Calculated properties

hydroxylated α-cristobalite SiO2(101) (single silanols, 4.9 OH/nm²), reaction O-Si(SiCl3)(OH)2* + H2O → O-Si(OH)3* + SiHCl3 (co-reactant's ligand exchange; following O-H* + Si2Cl6 → O-Si(SiCl3)Cl2* + HCl and then O-Si(SiCl3)Cl2* + H2O → O-Si(SiCl3)Cl(OH)* + HCl and then O-Si(SiCl3)Cl(OH)* + H2O → O-Si(SiCl3)(OH)2* + HCl; the grafted Si is bonded to one O of the surface; SiCl3 = trichlorosilyl), simulation box cross-sectional area: 1.63 nm2
functional: HSE06-D3(BJ)//r2SCAN+rVV10
calculated energy gap of the unreacted thin slab including surface states: 6.90 eV
top of the slab's occupied states referenced to vacuum before the step: -8.38 eV
E_LUMO of the slab vs. vacuum (before the step): -1.48 eV
calculated gap between the highest occupied and lowest unoccupied levels of the thin slab at the transition state (surface states included): 4.75 eV
calculated E_LUMO − E_HOMO of the thin slab after the step (surface states counted, any volatile product removed): 7.32 eV
vacuum-referenced highest occupied level of the reacted slab once any volatile product has desorbed: -8.78 eV

reactant complex of the gas-phase protolysis MoO2(acac)2 + CH3CH(CH3)OH → MoO2(CH3CH(CH3)O)(acac) + Hacac, singlet; Hacac: acetylacetone (enol), acac: acetylacetonate
functional: ωB97X-D3(BJ)
r(Mo–O) of the scissile bond: 2.00 angstrom
Mayer bond index of the Mo-O bond that the reaction cleaves: 0.87
r(H–O) of the scissile bond: 0.97 angstrom
Mayer bond index of the H-O bond that the reaction cleaves: 0.95
r(Mo–O) for the bond made in the reaction: 4.23 angstrom
Mayer bond order (MBO) of the Mo–O bond created during the reaction: 0.00

dissociation of adsorbed HCOOH into adsorbed CHOH and O on I-precovered Mo(110) (5.3 I atoms per nm²), slab area 1.12 × 10⁻¹⁴ cm² per cell
functional: RPBE//rev-vdW-DF2
remark: any barrier to entering the layer is left out
saddle-point energy with respect to the gaseous reactant: 0.50 eV

an O vacancy near the interface of SiO2 on Si0.75Ge0.25(001) strained to Si, 0.9 Å into the Si0.75Ge0.25 from interface 1, total charge 0, reaction: Si-Si + HCl → Si-Cl + H-Si
functional: r2SCAN + transition-state theory with a kT/h prefactor
remark: one path at one site in one model; an end point may not be fully relaxed; more than one step, with one saddle converged; not checked against measurements
log10 of the forward rate constant (s⁻¹) from the ZPE-corrected barrier at 125 °C: 7.6
log10 of the forward rate constant (s⁻¹) from the ZPE-corrected barrier at 400 °C: 10.0
log10(k_reverse [s⁻¹]) at 125 °C, incl. ZPE: -7.0
log10(k_reverse [s⁻¹]) at 400 °C, incl. ZPE: 1.3

4H-SiC (P6_3mc, no. 186), complex of scandium replacing silicon and boron replacing silicon, 4H polytype, 0 charge state, C1 symmetry
functional: HSE06 at r2SCAN's lattice
interatomic distance d_B–C from the defect B, averaged over 2 adjacent C atoms: 1.648 angstrom

TiC (Fm-3m), Cd on Ti's site
functional: RPBE on r2SCAN geometries
remark: not checked against measurements
heat of solution of cadmium (references: bulk Cd and bulk Ti): 7.69 eV

elementary step Si3H8* → SiH3SiH2SiH2* + H* on CoSi(100) (Co/Si termination, PF3 precoverage 4.3 nm⁻²), slab area 1.17 × 10⁻¹⁴ cm² per cell
functional: r2SCAN+rVV10//rev-vdW-DF2
remark: the same calculation in rev-vdW-DF2 missed its lab check on clean surfaces' barriers; the slab's lower magnetic state isn't used
E_a from the adsorbed reactant: 0.11 eV
saddle-point energy with respect to the gaseous reactant: -1.27 eV

an N vacancy with added 2 H near the interface of Si3N4 on the polar faces of GaN, 1.4 Å into the amorphous Si3N4 from interface 2, the N face, (000-1), of GaN against Si3N4
functional: HISS
remark: one site in one model; a metastable level in HSE06; the passivant doesn't stay bonded at the defect; the same calculation in HSE06 missed its lab check
Fermi level position above the GaN VBM where the stable charge state changes between +3 and +2: 3.80 eV

w-AlN, rhenium replacing aluminum, μ_tot(q = -1) = 5 μB, μ_tot(q = -2) = 4 μB, q = -2 in a metastable atomic configuration
functional: hybrid DFT (HSE06)
remark: such values missed their lab check
E(q = -1, R_eq of q = -2) − E(q = -1, R_eq of q = -1): 0.81 eV
Huang–Rhys factor on the q = -1 potential energy surface, starting from the q = -2 structure: 36
effective mode energy in charge state -1, one-dimensional -1/-2 configuration coordinate: 18 meV
E(q = -2, R_eq of q = -1) − E(q = -2, R_eq of q = -2): 0.74 eV
Huang–Rhys factor on the q = -2 potential energy surface, starting from the q = -1 structure: 27
effective mode energy in charge state -2, one-dimensional -1/-2 configuration coordinate: 22 meV

the reaction HF* + O* → OH* + F* on Rh(100)
functional: RPBE//rev-vdW-DF2
remark: a lower minimum lies just before the saddle; the saddle is mainly another motion than the bond's breaking
activation energy E_a (reference: reactants adsorbed separately): 0.01 eV

amorphous SiO_x (x = 1.5) in a supercell of composition Si44O66, reaction Si-O + HCl → Si-Cl + H-O of one molecule with one Si-O bond, attack on Si bonded to 3 O and 1 Si, at one 1.66 Å bond chosen for a low-energy TS, the leaving O linking 2 Si at 121°
functional: transition-state theory on r2SCAN+rVV10
remark: not checked against measurements; the glass is a bond-switching model; rough, as the saddle's unstable mode wasn't resolved; a higher saddle may lie on the way; no tunnelling or back reaction
lg A at 25 °C (prefactor A in s⁻¹, incl. ZPVE contribution): 11.3
log10(k/s⁻¹) at 400 °C, with the molecule already next to the bond: 8.1
reaction rate per bond at 400 °C in equilibrium with a gas reservoir at 1 bar (log10 of the value in s⁻¹): 1.2
lg A at 400 °C (prefactor A in s⁻¹, incl. ZPVE contribution): 12.1
log10(k/s⁻¹) at 900 °C, with the molecule already next to the bond: 10.0
reaction rate per bond at 900 °C in equilibrium with a gas reservoir at 1 bar (log10 of the value in s⁻¹): 3.1

GaMe3 adsorbed on Pt(111), with a quarter layer of O in fcc hollows (2×2), molecular adsorption, coverage 0.94 nm⁻²
functional: vdW-DF2
remark: not checked against measurements; at best metastable, as a reacted form is lower in r2SCAN+rVV10
binding energy to the surface (negative if bound): -0.74 eV

gaseous tungsten hexachloride (WCl6), Cl atom (bonded to W; one of 6 alike), free gas-phase molecule
functional: all-electron r2SCAN ΔSCF on r2SCAN+rVV10 geometries
remark: its lab check passed, but lacked some of these elements
ΔBE(Cl 2p3/2) vs. Cl bonded to H in HCl(g): -1.66 eV

tetragonal Al3Zr (I4/mmm, no. 139), suspended (101)-oriented film, 1.22 nm in thickness,, D0_23 structure, 25-layer slab, both surfaces Al-terminated, cut plane 0.49 Å above the next Al layer, T = 300 K, current along [010]
functional: PBEsol on rescaled r2SCAN geometries
remark: not checked against measurements
ballistic conductance per unit width: 6.24 G₀/nm
ballistic conductance per unit cross-sectional area: 0.398 ×10¹⁵ S/m²
specific ballistic conductance (G/A) divided by its bulk value: 0.902
ratio of electrical conductivity to that of the bulk for a common constant relaxation time: 0.364

Ni thermal ALD on Ni(111) with NiCl2 as the precursor and O2 as the co-reactant, doses: 10 Pa for 2 s then 100 Pa for 10 s, with 5 s purges
functional: a mean-field microkinetic model on r2SCAN+rVV10//rev-vdW-DF2 (worse than guessing on published processes)
remark: this model missed its lab check; the growth of metal is probably false, as such processes give oxides; growth may be false or begin too cold, as the functionals may put it too far downhill; saturation is unsure, as dense layers rebuild the surface; self-limited growth, with solid NiO favoured
net growth per cycle (GPC) of Ni at 400 °C: 0.24 atoms/nm²

m-HfO2, complex of an oxygen vacancy and sulfur replacing oxygen, most stable geometry for each charge state
functional: hybrid DFT (HSE06)
remark: its two charges lie on unlike sites or axes; not checked against measurements
(+1/0) donor level above the valence band: 4.45 eV
pressure coefficient of the (+1/0) transition level relative to the valence band maximum: -3 meV/GPa
pressure dependence of the (+1/0) level depth below E_C, d(E_C − E_T)/dP: 3 meV/GPa

third intermediate in the aqueous cleavage of the Si-O bond of Si(OH)3-OH by H3PO4, 4 further explicit waters, etchant at 1 mol/L, associative path; at this point: adduct
functional: ωB97M-V/SMD//B3LYP-D4
Wiberg bond index (WBI) for the Si-O bond to the departing group: 0.31
net atomic charge of the silicon centre from intrinsic atomic orbitals: 1.89 e
IAO atomic charge on the departing O atom: -0.71 e

Al(N(CH3)2)3 adsorbed on Al-terminated RuAl(100) precovered with 11.2 F per nm², slab area 1.61 × 10⁻¹⁴ cm² per cell
functional: rev-vdW-DF2
remark: the layer rearranges into a higher form than its reference, and a lower one may exist; the search may have missed a lower arrangement of the layer
net charge of the adsorbed species by Bader analysis: 0.33 e
work function shift upon adsorption: -1.34 eV
highest harmonic wavenumber of the adsorbate: 3113 cm^-1

glassy HfAl2O5, reaction Al-O + HCl → Al-Cl + H-O of one molecule with one Al-O bond, in the product state after cleavage of one typical Al–O bond (length 1.68 Å, Al–O–Al angle 139°, Al center bound to 4 O, departing O to 2 Al)
functional: r2SCAN+rVV10
remark: a learned potential made the glass; other bonds change too; the molecule falls apart with no barrier; the attacked bond doesn't fully break
partial charge of the attacked aluminum from Bader analysis: 2.50 e
q_Bader(leaving O): -1.55 e
net atomic charge of the molecule's Cl from Bader analysis: -0.78 e
Bader charge on the transferred H atom: 0.67 e

a 2-atom Pd cluster on bare Si(100), with buckled dimers (p(2×2)), lowest form found, unreacted with the surface
functional: r2SCAN+rVV10
remark: this method missed its lab check; an atom lies within the surface; the intact adatom is only metastable
E_b = [n E_adatom/slab − E_cluster/slab − (n − 1) E_slab]/n: 0.00 eV
binding energy of one atom to the rest of the adsorbed cluster, relative to an isolated adatom (positive if bound): 0.00 eV

HfZrO4 (Pc, no. 7), yttrium replacing zirconium, polar orthorhombic phase, Hf and Zr in alternate (001) planes, charge 0, spin 1/2, about C1 symmetry, nucleus: Hf with 7 O at 2.09 to 2.24 Å, 2.11 Å from the atom with the most spin
functional: PBEsol on HSE06 geometries
remark: a lower, rearranged state exists
Voronoi atomic spin population ρ: -0.008 electrons

Ru(0001), with a quarter layer of O in hcp hollows (2×2), band of the antisymmetric Ru-O stretch of O bonded to C and three Ru (one mode per cell) at the reacting site after the step MeOH → OMe* + H* (MeOH dissociates at a bond to H), computational cell 1.0 nm² in area
functional: DFT (PBEsol)
remark: not checked against measurements; the product may have lower forms
infrared band strength per cell for out-of-plane polarisation: 0.3 km/mol

hydrogen loss from adsorbed CHCHNH2 (CHCHNH2* → CHCHNH* + H*) on the Ni/Si-terminated NiSi(010) slab with bulk axes b < a < c
functional: rev-vdW-DF2
TS N···H distance (bond cleavage): 1.54 angstrom
abs(ν_imag) at the TS, rigid slab: 786 cm^-1
transition-state net Bader charge of the adsorbate: -1.22 e
zero-point energy correction to the forward activation energy: -0.21 eV

amorphous gallium-zinc oxide (5:1 Ga:Zn), O atom (bonded to 3 Ga; 2.38 Å from the defect) at an O vacancy (charge +2; the missing O was bonded to 3 Ga; nearest metals Ga at 1.9 Å, Ga at 2.6 Å, Ga at 2.8 Å, Ga at 3.0 Å and Ga at 3.0 Å)
functional: LAK on r2SCAN geometries
remark: such values missed their lab check; a learned potential made the glass; includes a lasting rearrangement of the glass
¹⁷O quadrupolar coupling constant C_Q: 6.34 MHz

clean InSb (110), reaction Sb(CH3)3(g) → Sb(CH3)2* + CH3* (dissociative adsorption; Sb(CH3)2 goes to the Sb atom and CH3 to the In atom) at two bonded surface atoms (bare In and bare Sb), slab model with a 1.80 nm² lateral cell
functional: RPBE//r2SCAN+rVV10
remark: not checked against measurements
E_ads of the unreacted molecule (negative = bound): -0.12 eV
reaction energy with the separated reactants as the zero of energy, to the product: 0.17 eV

single Ni adatom on a free-standing 2H-WS2 monolayer biaxially strained by −2% (compressive)
functional: rev-vdW-DF2
thermodynamically stable charge state with the Fermi level at mid-gap: 0.00 e

Si2N2O, silicon recoil atom, sinoite structure, c < b < a, PKA bonded to 3 N and 1 O, 200-atom cell, 0 K, recoil along [0.4 -1 0.14], 32° from the nearest bond direction, impact parameter 0.5 Å to the Si atom 3.0 Å ahead
functional: r2SCAN molecular dynamics
greatest distance of the primary recoil atom from its original site for an initial kinetic energy of 42.8 eV: 1.94 angstrom
greatest distance of the primary recoil atom from its original site for an initial kinetic energy of 51.4 eV: 2.38 angstrom
greatest distance of the primary recoil atom from its original site for an initial kinetic energy of 56.3 eV: 2.62 angstrom
greatest distance of the primary recoil atom from its original site for an initial kinetic energy of 61.6 eV: 2.86 angstrom

a-Al2O3 on a-SiO2, Si atom (bonded to 4 O at 1.58 to 1.65 Å; 3.1 Å from the defect's centre; 6.1 Å into the amorphous SiO2 from the other interface) at an O vacancy (charge +2; 4.8 Å into the amorphous SiO2 from the interface) in a stack
functional: HSE06 ΔSCF
remark: atoms' shifts narrowly missed their lab check; one small model of the interface; atoms move off their sites; the frozen core made Si's shifts 12% too large in test molecules
E_B(Si 2p, with defect) − E_B(Si 2p, same atom without defect): 1.05 eV

hexagonal La2O3 (P-3m1, no. 164), antimony replacing lanthanum, μ_tot(q = +2) = 0 μB, μ_tot(q = +1) = 1 μB, q = +2 in a metastable atomic configuration
functional: DFT (r2SCAN)
remark: one charge is never the lowest (negative U); from an extrapolated curve; such barriers missed their lab check, and real ones can be far lower
classical electron-capture energy barrier from the crossing of the configuration-coordinate curves, initial charge +2: 0.42 eV

an extra Co atom in phosphosilicate glass with one P to eight Si, charge -1, Fermi level at mid-gap, mean over cells' lowest sites
functional: PBEsol on r2SCAN geometries
remark: not checked against measurements; the glass is a bond-switching model
formation energy in the Co-rich limit (bulk Co reference): 4.49 eV
solution energy (atomic Co reference): -1.33 eV

amorphous oxide with a metal composition of In:Ga:Zn = 2:1:1, O atom (of a hydroxyl; neighbours Zn at 2.06 Å (which has 4 O), In at 2.23 Å (5 O), In at 2.42 Å (6 O); H at 0.978 Å; 0.98 Å from the defect) at interstitial H (charge +1; as a hydroxyl; nearest metals Zn at 2.5 Å, In at 2.7 Å, In at 2.8 Å, In at 3.2 Å and In at 3.2 Å), smeared by 1 eV, energy axis anchored to the peak position measured for ZnO
functional: LAK with a full core hole on r2SCAN geometries
remark: not checked against measurements; a learned potential made the glass
O K-edge peak absorption cross section (single peak): 1.51 Mb

zinc-blende GaAs (F-43m, no. 216), complex of nitrogen replacing arsenic and gallium on the arsenic site, charge -1, spin 1/2, about C1 symmetry, nucleus: As with 4 Ga at 2.45 to 2.50 Å, 4.0 Å from the atom with the most spin
functional: hybrid DFT (HSE06)
remark: the isotropic part lacks core polarization; in a test radical the isotropic part was over 25% off the all-electron value
smallest-magnitude principal value of the ⁷⁵As hyperfine tensor: 39.4 MHz
principal HFCC A(⁷⁵As), intermediate in magnitude: 41.1 MHz
⁷⁵As principal hyperfine coupling constant of largest magnitude: 95.7 MHz